Computed values

| Formula | Symmetry | Case | Method | Result |
|---|---|---|---|---|
| NaLaRh2O6 | Pmn21 | double counting: following, bands: r2scan, kelvin: 600 | r2SCAN+DMFT at 600 K | relative change in resistivity for a tenfold reduction in the assumed scattering rate 47 % |
| Ni8Pd intermetallic | I4/mmm, no. 139 | double counting: fixed, bands: r2scan, kelvin: 600 | r2SCAN+DMFT at 600 K with a fixed double counting | relative change in resistivity for a tenfold reduction in the assumed scattering rate 55 % |
| ZnRu2O4 | Fd-3m | double counting: following, bands: r2scan, kelvin: 600 | r2SCAN+DMFT at 600 K | relative change in resistivity for a tenfold reduction in the assumed scattering rate 29 %; thermoelectric power factor S²σ of the paramagnetic phase at 600 K from DMFT 14.2 μW/(cm K²); κel (DMFT, PM phase, T = 600 K) 1.7 W/m·K |
| iron cobalt nickel silicide Fe3Co2NiSi2 | P-4m2, no. 115 | double counting: fixed, bands: r2scan, kelvin: 600 | r2SCAN+DMFT at 600 K with a fixed double counting | relative change in resistivity for a tenfold reduction in the assumed scattering rate 4 %; thermoelectric power factor S²σ of the paramagnetic phase at 600 K from DMFT 5.5 μW/(cm K²); κel (DMFT, PM phase, T = 600 K) 9.7 W/m·K |